DFT results

the reaction (CH3)3CNH2* → CH3C(CH2)(CH3)NH2* + H* on Mo(110) precovered with 5.3 Br per nm², 1.12 nm² cell by harmonic transition-state theory on optB88-vdW//rev-vdW-DF2 (remark: the same calculation in rev-vdW-DF2 missed its lab check on clean surfaces' barriers; the layer rearranges into a higher form than its reference, and a lower one may exist; any barrier to entering the layer is left out; may be too fast, as any rise to the separated fragments isn't counted) => log10 of the reactive uptake coefficient at 300 °C, excluding site blocking by the layer -3.3
reaction N2H4* → 2 NH2* on Ru(0001) precovered with 1.3 cod per nm², 1.59 nm² cell, cod: 1,5-cyclooctadiene by harmonic transition-state theory on rev-vdW-DF2 (remark: this method missed its lab check on clean surfaces' barriers; any barrier to entering the layer is left out) => log10 of the reactive uptake coefficient at 300 °C, excluding site blocking by the layer 0.0